Simulation summary

DFT (PBEsol) predicts that trigonal Ag3KSe2 (space group P-3m1) has an electron effective mass of 0.32 m₀. optB88-vdW gives rhombohedral Bi2BaO4 (space group R-3m) an electron effective mass of 3.42 m₀. MS0 predicts that tetragonal RaLi2SiSe4 (space group I-42m) has an electron effective mass of 0.42 m₀. GLLB-SC gives orthorhombic Cd3HgSe2Te2 (space group Cmm2) an electron effective mass of 0.05 m₀. rVV10 predicts that InSbCl6 (space group P312) has an electron effective mass of 0.72 m₀. PBEsol+D3 predicts that K2Na3H5 (space group C2/m) has an electron effective mass of 0.55 m₀. DFT-LDA gives tetragonal SnMg2GeN4 (space group I-4) an electron effective mass of 0.21 m₀. HISS predicts that tetragonal InZn2AgO4 (space group I-42m) has an electron effective mass of 0.26 m₀. r²SCAN+D3(BJ)-ATM gives NaSr2InBr6 (space group R3) an electron effective mass of 0.93 m₀. r²SCAN+SOC predicts that tetragonal AuCsC2 (space group P42/mmc) has an electron effective mass of 0.38 m₀. DFT (r2SCAN) gives monoclinic PbSnSi2O8 (space group P2/m) an electron effective mass of 0.28 m₀. optB88-vdW predicts that rhombohedral AlScY2S6 (space group R3) has an electron effective mass of 1.21 m₀. HLE17 predicts that tetragonal Ga2AgPSe2 (space group I-4m2) has an electron effective mass of 0.13 m₀. DFT (PBEsol) gives orthorhombic ZnCd3Te2S2 (space group Pmm2) an electron effective mass of 0.07 m₀. DFT (PBEsol) gives trigonal Ta2KNaS4 (space group P-3m1) an electron effective mass of 0.63 m₀. hybrid DFT (HSE06) predicts that rhombohedral Ca4P2ClI (space group R-3m) has an electron effective mass of 0.46 m₀. DFT-LDA predicts that cubic BaSiF6 (space group Fm-3m) has an electron effective mass of 0.61 m₀. DFT (PBEsol) predicts that monoclinic La4C4SO3 (space group Cm) (remark: doubtful) has an electron effective mass of 1.85 m₀. DFT (PBEsol) predicts that tetragonal TaLiNaCsS4 (space group I-4) has an electron effective mass of 1.30 m₀. DFT (PBEsol) gives CsRbAuAs (space group Ama2) (remark: doubtful) an electron effective mass of 0.45 m₀. rSCAN predicts that trigonal MgCa2O3 (space group P-3m1) has an electron effective mass of 0.69 m₀. DFT (r2SCAN) predicts that tetragonal Zr2N2O (space group I4/mmm) (remark: doubtful) has an electron effective mass of 0.37 m₀. DFT (r2SCAN) gives orthorhombic Al2InAs3 (space group Pmn21) an electron effective mass of 0.15 m₀. v2-sregTM gives tetragonal Pb2CsF5 (space group I4/mmm) an electron effective mass of 0.43 m₀. DFT (PBEsol) predicts that monoclinic Au2Ag4NaRbS4 (space group C2/m) has an electron effective mass of 0.33 m₀. rev-vdW-DF2 gives tetragonal CuCsC2 (space group P4/mmm) an electron effective mass of 0.45 m₀. DFT (r2SCAN) predicts that triclinic ScNaGeBr3Cl3 (space group P1) (remark: doubtful) has an electron effective mass of 6.32 m₀. AM05 gives rhombohedral Al3GaAsSb3 (space group R3m) (remark: doubtful: the gap is so narrow that the bands may be inverted) an electron effective mass of 0.05 m₀. DFT (r2SCAN) gives rhombohedral Zn3Pb2Se4Te (space group R3m) an electron effective mass of 0.60 m₀. PBEsol+D3(BJ) predicts that trigonal BaLaKF6 (space group P3) (remark: doubtful) has an electron effective mass of 4.79 m₀. HISS gives tetragonal In3CuSb2Te2 (space group P-4m2) an electron effective mass of 0.06 m₀. DFT (r2SCAN) predicts that rhombohedral BiAgLi2F6 (space group R3) has an electron effective mass of 0.81 m₀.